NbOBr2 [C2]
functional: r²SCAN
magnetic moment: 0.00 μB/atom

RaCd2As2 [P-3m1]
functional: r2SCAN+rVV10
formation energy: -0.73 eV/atom

stannite Cu2ZnGeS4 [I-42m]
functional: the Wannier-Mott model (on r2SCAN's masses and permittivity)
radius of the exciton by the Wannier-Mott model: 36.8 Å
binding energy of the exciton by the Wannier-Mott model: 0.024 eV

rock-salt caesium chloride [Fm-3m]
functional: DD-r2SCANH with spin-orbit coupling
calculated band gap: 8.37 eV
experimental value: CsCl (Pm-3m): band gap 8.3 eV

BiNb6S8 [P-3]
functional: r2SCAN+rVV10
highest plasma frequency of any direction: 3.29 eV
difference between the highest and the lowest plasma frequency: 1.84 eV

thallium indium selenide (TlInSe2) [P63/mmc]
functional: HSE
calculated least direct gap: 1.21 eV
experimental value: TlInSe2 (TlSe type, I4/mcm): smallest direct gap 1.36 eV (single crystal, forbidden direct transition, extrapolated to zero pressure, optical absorption)

LaBiTa2O8 [C2]
functional: r2SCAN+rVV10
density: 8.73 g/cm³
cohesive energy: 6.83 eV/atom

ZnBe2S3 [Pmn21], temperature: 300, bands: hse06, carriers: holes, doping: 19
functional: perturbation theory (r2SCAN)
electronic permittivity, as AMSET was given it: 5.1

PbCdF6 [R-3]
functional: r²SCAN
magnetic moment: 0.00 μB/atom

TiMo2AlC2 [P63/mmc]
functional: r²SCAN
resistivity at 300 K of a square wire 8 nm wide in r2SCAN: 55.6 μΩ cm

RbPS3 [R3m]
functional: r2SCAN+rVV10
magnetic moment: 0.00 μB/atom

Mo2AsTeSe3 [P-3m1]
functional: r2SCAN+D4
density: 6.61 g/cm³
energy above competing phases: 33 meV/atom

Rh3In3Ge4 [Im-3m]
functional: a learned potential, Reuss's bound at 300 K, on a structure that the potential relaxed and DFT didn't
Reuss bulk modulus at 300 K by a learned potential: 116.7 GPa

CsYO2 [P63/mmc]
functional: r2SCAN+rVV10
volume: 18.2 Å³/atom

MgTa2O3N2 [C2/m]
functional: an independent-particle absorption spectrum (r2SCAN, shifted to HSE06's gap)
birefringence at 589 nm: 0.674
refractive index at 589 nm: 2.59
calculated height of the onset of absorption above the band gap: 0.08 eV

Ti3Tc2Ag7 [P4/mmm]
functional: r²SCAN
resistivity at 300 K: 13.9 μΩ cm

NaNiCu3As2 [R3m]
functional: r²SCAN
magnetic moment: 0.00 μB/atom

RbCo2As2 [I4/mmm]
functional: r²SCAN
resistivity at 300 K: 23.3 μΩ cm

NaBa2O [I4/mcm]
functional: GGA-PBEsol
density: 3.08 g/cm³
states at Fermi level: 0.71 per eV per atom

Sr2Mg3Al [P63/mmc]
functional: r²SCAN
volume: 28.8 Å³/atom

β-Zn2P2O7 [C2/m]
functional: DD-r2SCANH with spin-orbit coupling
excess of the least direct gap over the band gap by DD-r2SCANH: 0.60 eV

beta-gallia
functional: r2SCAN+rVV10
density: 5.98 g/cm³
energy above competing phases: -367 meV/atom
cohesive energy: 5.07 eV/atom
experimental value: density 5.88 g/cm³ (beta), cohesive energy 4.94 eV per atom (heats of formation)

RaAgAu [I41md]
functional: r²SCAN
volume: 31.0 Å³/atom

Rb2TlIBr2 [P-3m1]
functional: GGA-PBEsol
magnetic moment: 0.00 μB/atom